polar orthorhombic (Pca21) ZrO2 with Ni on 3.12% of the cation sites and compensating vacancies on 1.56% of the O sites, stress-free, one quasi-random Zr31NiO63 cell, uniform polarization reversal through the tetragonal structure
functional: r²SCAN
remark: not checked against measurements
energy offset of the reversed-polarization state from the starting state, without dopant migration: 20.1 meV per formula unit
P$_s$ = ΔP/2 along the c axis: 47.4 μC/cm²

clean (110) surface of GaP, reaction Te (adatom) + P (top layer) → Te (top layer) + P (adatom) (an adatom's exchange into the top layer), 1.25 nm² surface cell
functional: HSE06-D3(BJ)//r2SCAN+rVV10
remark: not checked against measurements; a lower path may exist
E$_{act}$: 1.99 eV
reverse barrier: 1.14 eV

Mo interstitial in a-Nb$_2$O$_5$, q = +4, E$_F$ = E$_g$/2 above the VBM, average of the lowest-energy sites of all cells
functional: PBEsol on r2SCAN geometries
remark: not checked against measurements; a learned potential made the glass; charge or spin leaves the guest in some cells
E$_{sol}$ (ref. bulk Mo): -3.09 eV
solution energy with a gas-phase Mo atom as reference: -10.21 eV

amorphous In-Zn oxide (In:Zn = 5:1), Zn atom (neighbours O at 1.94, 1.98 and 2.05 Å; H at 1.73 Å; nearest metal Zn at 3.07 Å; 1.73 Å from the defect) at an O vacancy holding two H (charge +2; as one H on metal and a hydroxyl; the missing O was bonded to 4 In and 1 Zn; nearest metals Zn at 2.0 Å, In at 2.3 Å, In at 2.6 Å, In at 2.7 Å and In at 2.8 Å)
functional: HSE06 ΔSCF on r2SCAN geometries
remark: not checked against measurements; a learned potential made the glass; without the cell's charged background, about 0.2 eV higher per unit of positive charge
core-electron binding energy shift ΔCEBE of Zn 2p from the Zn mean in the defect-free film: 0.44 eV

zinc blende AlN with Sc on 4.17% of the cation sites, stress-free, one quasi-random Al46Sc2N48 cell
functional: HSE06 on r2SCAN+rVV10 geometries
remark: this method missed its lab check
calculated VBM–CBM gap (counting any defect levels): 4.55 eV

Fd-3m Si_(1−x)Al_x with x = 1.56% (7.7×10²⁰ substitutional Al atoms per cm³), periodic charge-neutral doping, pristine r2SCAN lattice constants, SOC not included
functional: LAK on r2SCAN geometries
remark: not checked against measurements
doping-induced valence band edge shift (aligned at the host cores): 0.132 eV
band-unfolding weight of the VBM state: 93 %
Al contribution to the valence band maximum: 3.6 %
dopant-induced CB edge shift (host-core reference): 0.056 eV
fraction of spectral weight preserved at the conduction band edge: 99 %
Al-projected weight of the conduction-band edge: 0.9 %

parallel bilayer of SnS2 on H-MoTe2 sliding from AbA BcA to AbA CaB stacking, stacking order: bottom → top, anions: uppercase, in-plane lattices: strained to match
functional: r2SCAN+rVV10
remark: not checked against measurements; rough, as the gap is nearly or fully closed
peak interlayer shear stress (out of AbA BcA stacking): 523 MPa

gaseous GeFBr, name: bromofluorogermylene
functional: ωB97M-V without VV10//ωB97X-D3(BJ)
remark: not checked against measurements
average static electronic dipole polarizability: 7.97 Å³

unsupported (001) nanosheet comprising 6 cationic layers of t-HfO$_2$ (P42/nmc), indexed in a 3.6 × 3.6 × 5.2 Å basis, double-sided H$_2$O adsorption, 2 per side per 25 Å² cell
functional: LDA on r2SCAN+rVV10 geometries
remark: not checked against measurements
parent-crystal ΔE vs. bulk monoclinic (P21/c): 114.6 meV per cation

NiAl [Pm-3m], in uniaxial strain normal to (111), lateral lattice held
functional: r²SCAN
remark: past the first instability in r2SCAN
lowest phonon frequency at 15% tensile strain (small-supercell wavevectors, translational modes excluded, negative if imaginary): -1.48 THz
lowest phonon frequency at 18% tensile strain (small-supercell wavevectors, translational modes excluded, negative if imaginary): -1.94 THz

gas-phase dissociation GeMe3(OH) → GeMe2(OH) + CH3
functional: CCSD(T)//ωB97X-D3(BJ)
remark: not checked against measurements
bond strength (BDE, 0 K): 3.46 eV

beta-silicon nitride, $\mathrm{C_{N}}$-$\mathrm{O_{N}}$ associate, charge 0, on the N site with 3 Si at 1.73 to 1.74 Å and the N site with 3 Si at 1.73 Å, atom: Si with 1 C at 1.71 Å, 2 N at 1.73 Å and 1 O at 1.86 Å, 1.7 Å from the defect
functional: PBEsol ΔSCF on r2SCAN geometries
remark: such values missed their lab check; the frozen core may make Si's shifts 10 to 20% too large
ΔE$_B$(Si 2p) relative to the perfect crystal: -0.27 eV

ZB gallium arsenide, $\mathrm{F_{As}}$, charge +1, spin 1/2, about Cs symmetry, nucleus: As with 4 Ga at 2.45 Å, 6.19 Å from the atom with the most spin, mean of 2 alike
functional: DD-PBE0 on HSE06 geometries
remark: this charge is never the stable one; the isotropic part lacks core polarization
⁷⁵As isotropic hyperfine coupling constant a$_{iso}$: 40.8 MHz
⁷⁵As anisotropic HFCC (A∥ − A$_{iso}$)/2: 5.85 MHz

plasma-free, thermal ALD of MnP-type RhSi on its own Si-terminated (011) face (indexed with b < a < c), dosing CpRh(η2-C2H4)2 before SiH$_3$N(CH$_3$)$_2$, doses: 10 Pa for 2 s then 100 Pa for 10 s, with 5 s purges
functional: a mean-field microkinetic model on optB88-vdW//rev-vdW-DF2 (worse than guessing on published processes)
remark: this model missed its lab check; the model has no sink for the precursor's carbon, so any that stays limits growth; no growth of RhSi, with solid C favoured; that may be false, as this functional puts deposition too far uphill
net per-cycle Rh growth at 200 °C: 0.00 atoms/nm²
net per-cycle Si growth at 200 °C: 0.00 atoms/nm²

6-atom zinc cluster on the (110) surface of tungsten, minimum-energy configuration found, non-reacted with the surface
functional: PBEsol
remark: the same calculation in r2SCAN+rVV10 missed its lab check; a larger cell may hold a lower, longer shape
energy gain per atom on clustering of isolated adatoms (positive if clustering is favorable): 0.25 eV
E_(N−1) + E$_1$ − E$_N$ (adsorbed clusters and isolated adatom): 0.39 eV
E$_{form}$ per atom (vs. bulk metal): -0.50 eV
mean adsorption energy per atom relative to free atoms (positive = exothermic): 2.08 eV
splitting energy into 4-atom + 2-atom adsorbed clusters: 0.56 eV
splitting energy into 3-atom + 3-atom adsorbed clusters: 0.62 eV

CH$_3$ on Si-terminated tetragonal WSi$_2$(112)
functional: optB88-vdW//rev-vdW-DF2
remark: the same calculation in rev-vdW-DF2 missed its lab check on binding energies
adsorption free energy in the harmonic approximation at 200 °C and 10 Pa: -1.63 eV
adsorption free energy in the harmonic approximation at 300 °C and 10 Pa: -1.40 eV
adsorption free energy in the harmonic approximation at 400 °C and 10 Pa: -1.17 eV